Calculated properties

1. bare Ru(0001), reaction Ir(MeCp)(chd) → Ir(MeCp)* + chd* (Ir(MeCp)(chd) = (1,3-cyclohexadiene)(methylcyclopentadienyl)iridium), 1.01 nm² cell: optB88-vdW//r²SCAN+rVV10 (remark: r2SCAN+rVV10 missed its lab check on barriers; crowded by its periodic images; the adsorbed molecule has a nearly broken bond; the saddle covers only part of the step) barrier height measured from the adsorbed state 1.07 eV
2. β-Si3N4(0001) with 6.0 OH and 6.0 NH per nm², carrying the product of O-H* + Ru(dmpd)2 → O-Ru(dmpd)* + Hdmpd, reaction Ru(dmpd)* + H2 → RuH* + Hdmpd, 1.50 nm² cell, gas at 10 Pa: transition-state theory on HSE06-D3(BJ)//r²SCAN+rVV10 (remark: not checked against measurements; the precursor's own reaction is doubtful; the slab has a lower form) Ea for desorption of the gaseous product (Arrhenius, 250 °C) 2.47 eV, base-10 logarithm of the product desorption rate constant in s⁻¹ at 250 °C -3.0
3. a-Ta2O5 slab with 4.7 surface OH per nm², reaction O-H* + MoCp2H2 → O-MoH(C5H5)2* + H2 (MoCp2H2 = bis(cyclopentadienyl)dihydridomolybdenum), 1.27 nm² cell: r²SCAN+rVV10 (remark: this method missed its lab check on barriers; a lower path may exist; a structure isn't fully relaxed; one patch of a glass that a learned potential made; the slab has a lower form) barrier height measured from the adsorbed state 1.40 eV, energy of the transition state with respect to the separated reactants 0.07 eV
4. a-MoO3 surface (4.1 OH nm⁻²) representing the native oxide of molybdenum, reaction O-H* + Ru(tmm)(CO)3 → O-Ru(CO)3(tmm·H)* (Ru(tmm)(CO)3 = tricarbonyl(trimethylenemethane)ruthenium) at a full inhibitor layer of pyridine (bound by pyridine → C5H4N* + H*; 2.0 per nm²), less one molecule per cell,, 1.46 nm² cell: optB88-vdW//r²SCAN+rVV10 (remark: not checked against measurements; a structure isn't fully relaxed; from a constrained structure, not a true saddle; one patch of a glass that a learned potential made) energy of the transition state with respect to the separated reactants -0.15 eV, barrier height measured from the adsorbed state 0.77 eV, transition-state destabilization by the inhibitor (positive if raised), inhibited minus uninhibited surface at their respective best sites -0.15 eV